DFT results

Compound & Symmetry & System & Theory & Defect formation energy E$_{form}$ of a closely spaced antisite pair [eV] \\
\hline
GeAsTe3 & P-31m & As and Te on each other's sites, charge: 0 & r2SCAN+rVV10 & 0.53 \\